Calculated properties

single interstitial Mg atom in a-Ti35Al15N50, relaxed from the largest voids, mean over sites / r²SCAN (remark: this method missed its lab check; a learned potential made the glass; single hops understate the barrier to diffusion) / lowest hopping barrier (single jump) 1.58 eV
single interstitial Ge atom in a-Ti38B25N37, relaxed from the largest voids, mean over sites / r²SCAN (remark: this method missed its lab check; a learned potential made the glass; other atoms move most in some hops; single hops understate the barrier to diffusion) / lowest hopping barrier (single jump) 0.95 eV / solution energy at the saddle point of the lowest-barrier hop, relative to bulk Ge 2.93 eV
single interstitial Sn atom in a-W50Si20N30, relaxed from the largest voids, mean over sites / PBEsol on r2SCAN geometries (remark: the same calculation in r2SCAN missed its lab check; a learned potential made the glass; other atoms move most in some hops; single hops understate the barrier to diffusion) / lowest hopping barrier (single jump) 2.12 eV / solution energy at the saddle point of the lowest-barrier hop, relative to bulk Sn 3.48 eV
an extra V atom in amorphous Ru50Zr50, relaxed from the largest voids, mean over sites / PBEsol on r2SCAN geometries (remark: the same calculation in r2SCAN missed its lab check; a learned potential made the glass; some hops end in hardly any well; single hops understate the barrier to diffusion) / lowest hopping barrier (single jump) 1.21 eV
single interstitial Sb atom in a-Ru80P20, relaxed from the largest voids, mean over sites / r²SCAN (remark: this method missed its lab check; a learned potential made the glass; other atoms move most in some hops; single hops understate the barrier to diffusion) / lowest hopping barrier (single jump) 1.48 eV
an extra La atom in amorphous Ni55W45, relaxed from the largest voids, mean over sites / PBEsol on r2SCAN geometries (remark: the same calculation in r2SCAN missed its lab check; a learned potential made the glass; single hops understate the barrier to diffusion) / lowest hopping barrier (single jump) 2.46 eV
single interstitial Y atom in a-Cu50Zr50, relaxed from the largest voids, mean over sites / PBEsol on r2SCAN geometries (remark: the same calculation in r2SCAN missed its lab check; a learned potential made the glass; some hops end in hardly any well; single hops understate the barrier to diffusion) / lowest hopping barrier (single jump) 1.54 eV
single interstitial Pd atom in a-Ru72B28, relaxed from the largest voids, mean over sites / RPBE on r2SCAN geometries (remark: the same calculation in r2SCAN missed its lab check; a learned potential made the glass; single hops understate the barrier to diffusion) / lowest hopping barrier (single jump) 1.78 eV